a rutile TiO$_2$ supercell (16 formula units) with 1 Nd and 1 Ta substituting for Ti atoms (most stable configuration found, cell and ions fully relaxed, Cm symmetry) was studied in r2SCAN+rVV10 (remark: not checked against measurements; the rutile cell is partly reconstructed; the rutile cell can't hold a distortion that may lower it), where its max. O displacement from ideal site equals 0.50 Å.